Computed values

When the reaction Si-H* + MoCl5 → Si-Cl* + MoHCl4 on (101) surface of α-cristobalite SiO2 with 4.9 Si–H bonds per nm² (1.63 nm² surface unit cell, gas-phase pressure of 10 Pa) is calculated with transition-state theory on optB88-vdW//r2SCAN+rVV10 (remark: r2SCAN+rVV10 missed its lab check on sticking probabilities), the activation energy for reaction out of the adsorbed state from the Arrhenius equation at 250 °C is 0.86 eV, the base-10 logarithm of the unimolecular rate constant from the adsorbed state in s⁻¹ at 250 °C is 3.7, the log10 of the reverse rate constant in s⁻¹ at 250 °C is 2.7 and the log10 of the reaction probability at 250 °C is -8.5.